Calculated properties

Task: estimate the r2SCAN meta-GGA result for ZrPt6Sn (P4/mmm).
Answer: calculated electronic band gap 0.00 eV

Task: estimate the r2SCAN meta-GGA result for orthorhombic Yb3Pd2Ga9 (Immm).
Answer: imaginary part of the dielectric constant due to interband transitions at 0.5 eV 67, imaginary part of the dielectric constant due to interband transitions at 0.75 eV 49, imaginary part of the dielectric constant due to interband transitions at 1 eV 32, imaginary part of the dielectric constant due to interband transitions at 1.25 eV 33, imaginary part of the dielectric constant due to interband transitions at 1.5 eV 29 and imaginary part of the dielectric constant due to interband transitions at 2 eV 30

Task: estimate the r2SCAN meta-GGA result for La3RuN (Pnma).
Answer: La 5d PDOS per atom integrated over occupied states 1.9, mean energy of the filled lanthanum 5d states measured from the Fermi level -1.99 eV, La 4f PDOS per atom integrated over occupied states 0.2, mean energy of the filled lanthanum 4f states measured from the Fermi level -1.85 eV, Ru 4d PDOS per atom integrated over occupied states 7.4 and mean energy of the filled ruthenium 4d states measured from the Fermi level -1.84 eV

Task: estimate the r²SCAN+rVV10 result for monoclinic CsNaWS4 (P21/m).
Answer: volume per atom 28.7 Å3/atom

Q: What does r2SCAN meta-GGA give for orthorhombic TiNbZnSn (Pmmm)?
A: The unscreened Drude plasma energy is 4.65 eV, the lowest principal unscreened plasma frequency is 4.49 eV, the energy of the lowest plasmon mode is 16.44 eV, the total solar absorptance of an opaque surface is 44 %, the daylight transmission at 10 nm thickness is 27 % and the spectral extent of optical hyperbolicity is 0.00 eV.

Q: What does r2SCAN meta-GGA give for hexagonal YRh2Ge (P63/mmc)?
A: The real part of the dielectric constant at a wavelength of 633 nm is -6.3 and the ε_2 at 633 nm is 22.

Q: What does r²SCAN+U give for NaCoAsCl6 (P312)?
A: The E_hull is 59 meV/atom and the ρ_calc is 2.84 g/cm3.

Q: What does r2SCAN meta-GGA give for monoclinic Ca2LaRuO6 (P21/c)?
A: The V_zz(Ca) is -3.14 ×10²¹ V/m², the asymmetry parameter of the electric field gradient at Ca is 0.86, the Ca quadrupolar coupling constant C_Q (absolute value) is 3.10 MHz, the highest pure quadrupole resonance frequency of calcium is 0.611 MHz, the V_zz(La) is -14.3 ×10²¹ V/m² and the asymmetry parameter of the electric field gradient at La is 0.59.

Q: What does r²SCAN+rVV10 give for Rb3InP2 (P-1)?
A: The G-modulus is 9.0 GPa, the elastic modulus is 23.2 GPa, the Poisson's ratio (μ) is 0.29, the ρ_calc is 3.50 g/cm3, the hydrostatic bulk modulus is 18.0 GPa and the universal anisotropy is 0.49.

Q: What does r2SCAN meta-GGA give for Sr2MgCu2Zn (Ibam)?
A: The Mg quadrupolar coupling constant C_Q (absolute value) is 3.08 MHz, the highest pure quadrupole resonance frequency of magnesium is 0.910 MHz, the V_zz(Cu) is 2.10 ×10²¹ V/m², the asymmetry parameter of the electric field gradient at Cu is 0.00, the Cu quadrupolar coupling constant C_Q (absolute value) is 11.2 MHz and the highest pure quadrupole resonance frequency of copper is 5.60 MHz.

Task: estimate the r²SCAN+rVV10 shifted to the HSE06 gap result for tetragonal Ba5Sb3O (I4/mcm).
Answer: refractive index perpendicular to the c axis at 589 nm 3.75 and RI at 589 nm (along c) 3.56

Task: estimate the r2SCAN meta-GGA result for triclinic ZnNbF6 (P-1).
Answer: valence band effective density of states N_v at room temperature 7e+20 per cm³

Q: What does r2SCAN meta-GGA give for hexagonal Zr3Ni2AuZn3 (P-62m)?
A: The Ni quadrupolar coupling constant C_Q (absolute value) is 27.0 MHz, the highest pure quadrupole resonance frequency of nickel is 13.5 MHz, the V_zz(Zn) is -2.74 ×10²¹ V/m², the asymmetry parameter of the electric field gradient at Zn is 0.84, the Zn quadrupolar coupling constant C_Q (absolute value) is 8.09 MHz and the highest pure quadrupole resonance frequency of zinc is 2.20 MHz.

Task: estimate the r2SCAN meta-GGA result for tetragonal MgRh4Zn2Al (P4/mmm).
Answer: optical reflectivity R at 450 nm 49 %, optical reflectivity R at 550 nm 49 %, optical reflectivity R at 633 nm 49 % and optical reflectivity R at 650 nm 50 %

Task: estimate the r²SCAN+rVV10 result for rhombohedral AgCoTe2 (R-3m).
Answer: imaginary part of the dielectric constant due to interband transitions at 3 eV 12 and imaginary part of the dielectric constant due to interband transitions at 5 eV 8.9

Task: estimate the r2SCAN meta-GGA result for orthorhombic Y2Pd4Al3 (Cmce).
Answer: formation energy -0.94 eV per atom

Q: What does r2SCAN meta-GGA give for NiIr4 (R-3m)?
A: The optical reflectivity R at 450 nm is 72 %, the optical reflectivity R at 550 nm is 74 %, the optical reflectivity R at 633 nm is 76 % and the optical reflectivity R at 650 nm is 76 %.

Task: estimate the r2SCAN meta-GGA result for orthorhombic PdIn (Cmcm).
Answer: optical reflectivity R at 450 nm 45 %, optical reflectivity R at 550 nm 56 %, optical reflectivity R at 633 nm 75 % and optical reflectivity R at 650 nm 77 %

Q: What does r2SCAN meta-GGA give for tetragonal BaPd2InGe (P4/nmm)?
A: The plasma energy ħω_p is 4.41 eV, the root-mean-square Fermi velocity is 5.24 ×10⁵ m/s, the ρ_0 × λ is 14.2 ×10⁻¹⁶ Ω m², the lowest plasma frequency ω_p is 3.50 eV, the ħω_p (max) is 4.80 eV and the resistivity × MFP along the best axis is 11.6 ×10⁻¹⁶ Ω m².

Task: estimate the r2SCAN meta-GGA result for tetragonal La2Ni3PtP4 (P-4m2).
Answer: volume-normalized absorption cross section of a small nanosphere in water (400–700 nm) 16 μm²/μm³ and volume-normalized absorption cross section of a small nanosphere in water (700–1350 nm) 6.7 μm²/μm³

Q: What does r²SCAN + SOC give for rhombohedral SnGeO3 (R-3)?
A: The spin-splitting energy ΔE (VB) is 0.00 meV, the k-linear spin-splitting coefficient of the valence band is 0.00 eV Å, the energy separation of the spin-split conduction bands is 0.00 meV and the spin-splitting strength α in the conduction band is 0.00 eV Å.

Task: estimate the r2SCAN meta-GGA result for Ti3TaN2 (Cmcm).
Answer: L* 77, redness (a*) 0.00, colour coordinate b* 2 and CIELAB chroma C* 2

Q: What does r²SCAN+U give for monoclinic K2SrPuBr6 (P21/c)?
A: The absolute local spin moment on Pu including SOC is 5.44 Bohr magnetons and the total spin magnetic moment with spin-orbit coupling is 5.87 μB per formula unit.

Task: estimate the r2SCAN meta-GGA result for tetragonal V5Cr4Pd (P4/mmm).
Answer: average Bader volume of V 11.4 Å³, average Bader volume of Cr 13.9 Å³ and average Bader volume of Pd 18.6 Å³